DFT results

| Compound | Space group | Method | Remark | Result |
|---|---|---|---|---|
| monoclinic Mg5In2Sn2 intermetallic | #12 | r²SCAN | - | bandwidth of hyperbolic dispersion 0.00 eV; average imaginary part of the interband relative permittivity (800–2500 nm) 52 |
| Lu2Ru2O7 | Fd-3m | r²SCAN | - | average Bader volume per Lu atom 11.6 Å³; average Bader volume per Ru atom 11.0 Å³; average Bader volume per O atom 11.7 Å³ |
| tetragonal zirconium manganese antimonide Zr5MnSb2 | #140 | r²SCAN | - | heat of formation -0.60 eV per atom |
| hexagonal Ti3Co2Al3 intermetallic | #189 | r²SCAN | metallic, and in good metals electrons carry most of the heat | bulk-to-shear modulus ratio 1.63; longitudinal sound velocity vL 7.18 km/s; transverse speed of sound 4.17 km/s; average sound velocity 4.63 km/s; Debye temp. 564 K; minimum lattice thermal conductivity 1.4 W m⁻¹ K⁻¹ |
| BaV10S16 | P-1 | r²SCAN | - | logarithmic volume derivative of the magnetic moment 0.48; bulk modulus −V(∂P/∂V) 61.6 GPa |
| rhombohedral calcium lead neptunium oxide Ca2PbNpO6 | #146 | r²SCAN | - | volume 15.6 Å³ per atom |
| trigonal CoRh5 intermetallic | #164 | r²SCAN | - | Js 0.39 T; Fermi-level spin polarization -20 % |
| monoclinic Cd1 Cl2 O1 Pb1 | #14 | r²SCAN | - | conduction-band effective mass at 2° from the c axis 0.58 m0; effective mass of conduction electrons along a direction inclined 2° to the reciprocal lattice vector a* 0.84 m0; electron effective mass along b 1.4 m0 |
| rhombohedral Gd2 I2 Te1 | #166 | r2SCAN+rVV10 | - | average Bader volume per Gd atom 19.8 Å³; average Bader volume per Te atom 38.8 Å³; average Bader volume per I atom 47.6 Å³ |
| monoclinic C7H5CaNO5 | #14 | r2SCAN+rVV10 | - | E_above_hull 181 meV/atom; cohesive energy (E_coh) 5.43 eV per atom; density 1.77 g/cm3 |
| monoclinic La2IrCu intermetallic | #11 | r²SCAN | - | intensity reflection coefficient at 450 nm 49 %; intensity reflection coefficient at 550 nm 48 %; intensity reflection coefficient at 633 nm 49 %; intensity reflection coefficient at 650 nm 50 % |
| orthorhombic Cl2 Ga2 O5 Sr3 | #19 | r²SCAN | - | electron occupation of the 3p subshell per chlorine atom 5.7; centre of gravity of the occupied Cl 3p states with respect to the top of the valence band -1.82 eV |